According to scalar-relativistic CCSD(T), the Ne + Hf system (two neutral atoms in free space) (lowest-energy spin-unrestricted solution found) (remark: less sure, as one determinant describes the pair poorly; unlike r2SCAN's) has a number of unpaired electrons (nα − nβ) at r = 0.9 Å of 2.
At the r²SCAN level, B on Si's site next to In on Si's site in diamond cubic Si (Fd-3m) (in its lowest form at each charge) (remark: the spin is unsure) shows a (0/−) CTL above the VBM of 0.10 eV, a pressure coefficient of ε(0/-1) − EV of -5 meV/GPa and a pressure dependence of the (0/-1) level depth below EC, d(EC − ET)/dP of -12 meV/GPa.
At the r2SCAN+rVV10 level, In on Bi's site in free-standing monolayer BiOCl (remark: the carrier is lower when delocalised; such values missed their lab check) shows a (2+/0) CTL above the VBM of -0.29 eV, a (2+/0) CTL below the CBM of 3.49 eV and a (+2/0) charge transition level relative to the vacuum level of -8.00 eV.
According to r2SCAN with HSE06 band edges + a polaron self-interaction correction, calcium substituting for aluminum (Ca_Al) in ordered In0.125Al0.875N (Cm, #8) (ordered-alloy cell, site 2a, N coordination number 4, mean interatomic distance to these N atoms 1.91 Å) (remark: this method missed its lab check on levels) has a 0–0 transition energy for electron capture starting from charge state 0 of 3.35 eV, a relaxation energy for electron capture in charge state 0 of 0.61 eV, a mean phonon energy ħω for electron capture at q = 0 of 69 meV, a lower bound to the Huang-Rhys S factor for electron capture at a centre in charge state 0 of 8.8, a classical barrier for nonradiative electron capture in the 0 charge state of 3.05 eV and an emission FWHM at 300 K for electron capture in charge state 0 of 0.52 eV.